Computed values

| Crystal | Symmetry | Case | Functional | Remark | Result |
|---|---|---|---|---|---|
| MoInO<sub>4</sub> | Cmmm, no. 65 | - | HISS | - | magnetic moment 0.17 μB/atom |
| CaRuPd<sub>2</sub>Ga<sub>4</sub> | R-3m, no. 166 | hafnium at the calcium position (Hf<sub>Ca</sub>), 1-in-4 replacement | PBEsol | - | density of states within about 0.4 eV of the Fermi level 0.397 states/eV per atom |
| LiTlPb<sub>2</sub>O<sub>6</sub> | R3, no. 146 | - | HSE06 | - | calculated widest gap near the Fermi level 1.135 eV; calculated gap between filled and empty levels 1.135 eV |
| Pd4AuSn | C2/m | (110) surface, 3.6 Å film | PBEsol | - | work function 4.77 eV |
| V<sub>4</sub>GeSiN<sub>2</sub> | P-6m2, no. 187 | - | TM | doubtful: the cell isn't fully relaxed | density of states within about 0.4 eV of the Fermi level 0.784 states/eV per atom |
| In<sub>2</sub>Al<sub>3</sub>PAs<sub>4</sub> | Cm, no. 8 | - | TM | doubtful | electron effective mass 0.11 m_e |
| InGaF6 | P-31c | neutral H interstitial, 48-atom cell, from the pure elements | r2SCAN | - | formation energy 2.06 eV |
| KNaO | Cmmm, no. 65 | - | HSE06 | - | energy of mixing from K2O and Na2O in the P42/mnm structure 15.84 meV/atom |